Crystal & Space group & Case & Method & Result \\
\hline
CoRh4Al5 & P4/m, no. 83 & - & GGA-PBE & average DOS within approximately ±0.2 eV of the Fermi level 0.303 states/eV per atom \\
cobalt aluminide & C2/m, no. 12 & +1% biaxial strain in the (010) plane & GGA-PBE & net spin moment 0.15 Bohr magnetons per atom \\